Simulation summary

Compound, System, Functional, Remark, Stored energy of the relaxed damage [eV]
ordered In0.5Ga0.5As, "primary knock-on indium atom, CuAu-ordered zinc blende, PKA bonded to 4 As, 144-atom supercell, 0 K, recoil ≈3° off [100], 56° from the nearest bond direction, impact parameter 1.9 Å to the As atom 4.5 Å ahead, single trajectory at E_PKA = 18.8 eV", RPBE on r²SCAN geometries, not checked against measurements, 4.39